Computed values

ordered Ge0.25Si0.75 (space group Pmmn, orthorhombic), (001)-oriented surface, 5.5 Å layer with hydrogen surface passivation; DFT (LDA); IP: 5.3 eV